HfMnO4 [P21/c, no. 14] by MACE-MPA-0 (machine-learned potential) => G_VRH 90.08 GPa, E_Hill 229.2 GPa, Poisson's ratio νH in the Hill approximation 0.272, vL (polycrystal) 6.279 km s⁻¹, polycrystalline transverse sound velocity 3.514 km s⁻¹, Debye temperature from elastic constants 519.2 K
SrCu2F6 [C2/m, no. 12] by SevenNet-0 (machine-learned potential) => G_VRH 8.91 GPa, E_Hill 24.91 GPa, Poisson's ratio νH in the Hill approximation 0.399, vL (polycrystal) 3.644 km s⁻¹, polycrystalline transverse sound velocity 1.496 km s⁻¹, Debye temperature from elastic constants 203.3 K